Simulation summary

## Ag4Al2Y3 (space group C2/m)
LDA results
remark: without LO-TO splitting
top zone-centre optical mode: 302 cm⁻¹

## S5V2 (space group Pmmn)
rev-vdW-DF2 results
volume per atom: 25 Å^3/atom

## Co6Mn5Si (space group Immm), +4.5% equibiaxial strain in (001), other strain components zero
MACE-MPA-0 (machine-learned potential) results
strain-induced change in total energy: 56.92 meV/atom
mean in-plane normal stress in the tension-positive convention: 15.68 GPa

## AuPt2Sr6 (space group P-31m)
PET-MAD-S 1.6 (machine-learned potential) results
remark: without LO-TO splitting
top zone-centre optical mode: 141 cm⁻¹